First-principles data

Task: estimate the PBEsol on HSE06 geometries result for the (V_C + Sn_C) complex in diamond (C) (charge +1, spin 1/2, about C2h symmetry, nucleus: C with 4 C at 1.52 to 1.55 Å, 2.41 Å from the atom with the most spin, mean of 4 alike) (remark: not a gapped ground state in this method).
Answer: isotropic ¹³C hyperfine coupling constant 6.31 MHz, axial component b of the carbon-13 hyperfine tensor (A∥ = a + 2b) 1.95 MHz and Voronoi spin population of the atom 0.013 electrons

Task: estimate the DD-PBE0 on HSE06 geometries result for the (V_C + P_Si) complex in 3C-SiC (3C polytype, charge 0, spin 1/2, about Cs symmetry, nucleus: C with 4 Si at 1.88 to 1.91 Å, 4.79 Å from the atom with the most spin, mean of 2 alike).
Answer: isotropic ¹³C hyperfine coupling constant 34.4 MHz, axial component b of the carbon-13 hyperfine tensor (A∥ = a + 2b) 2.79 MHz and Voronoi spin population of the atom 0.033 electrons